At the rev-vdW-DF2 level, Mo((CH3)3CN)2 adsorbed on Mo(110) (remark: a ligand is bound by another atom than usual) shows a longest intra-adsorbate Mo-H bond length of 2.17 Å.